r²SCAN+rVV10 predicts that orthorhombic Bi$_{2}$GeS$_{5}$ (Cmc2$_{1}$, No. 36) has a mass density of 5.50 g/cc, an E$_{compound}$ − E$_{competing}$ phases of 145 meV atom⁻¹ and an atomisation energy per atom of 3.36 eV atom⁻¹.

DFT (r2SCAN) predicts that tetragonal Ta$_{3}$GaN$_{6}$ (I4$_{1}$/amd, No. 141) has a mass density of 9.35 g/cc, an E$_{compound}$ − E$_{competing}$ phases of 173 meV atom⁻¹ and an atomisation energy per atom of 6.52 eV atom⁻¹.

r²SCAN+rVV10 gives beta-AuSe (C2/m, No. 12) (NSP calculation) a mass density of 9.78 g/cc, an atomisation energy per atom of 3.35 eV atom⁻¹ and an electronic density of states at the Fermi level N(E$_{F}$) of 0.041 per eV per atom.

DFT (r2SCAN) gives cubic GaBiO$_{3}$ (Pm-3m, No. 221) a mass density of 9.48 g/cc, an E$_{compound}$ − E$_{competing}$ phases of 218 meV atom⁻¹ and an atomisation energy per atom of 4.21 eV atom⁻¹.

DFT (r2SCAN) predicts that MoPO4·H2O (#15) has a mass density of 3.79 g/cc, an E$_{compound}$ − E$_{competing}$ phases of 20 meV atom⁻¹ and an atomisation energy per atom of 4.87 eV atom⁻¹.

r²SCAN+rVV10 predicts that monoclinic Ta$_{2}$AuCuSe$_{5}$ (P2$_{1}$/m, No. 11) has a mass density of 8.67 g/cc, an E$_{compound}$ − E$_{competing}$ phases of 70 meV atom⁻¹, an atomisation energy per atom of 4.87 eV atom⁻¹ and an electronic density of states at the Fermi level N(E$_{F}$) of 0.22 per eV per atom.

DFT (r2SCAN) predicts that La2SiO4 (P-1) has a mass density of 5.37 g/cc, an E$_{compound}$ − E$_{competing}$ phases of 53 meV atom⁻¹ and an atomisation energy per atom of 6.75 eV atom⁻¹.

DFT (r2SCAN) gives cubic In$_{3}$C (Pm-3m, No. 221) a mass density of 5.48 g/cc, an E$_{compound}$ − E$_{competing}$ phases of 1126 meV atom⁻¹, an atomisation energy per atom of 2.58 eV atom⁻¹ and an electronic density of states at the Fermi level N(E$_{F}$) of 0.52 per eV per atom.